## (001)-cut slab of θ-Al₂O₃ (C2/m) with 7 cationic layers and vacuum on both sides, indexed on a 11.8 × 2.9 × 5.6 Å cell, bare
r2SCAN+rVV10 results
remark: not checked against measurements
in-plane surface stress τ in the direction of the 2.90 Å cell vector (positive in tension): -3.26 N/m
surface stress τ transverse to the 2.90 Å unit-cell edge (τ > 0 tensile): 3.14 N/m
absolute shear surface stress along the 2.90 Å lattice vector: 0.00 N/m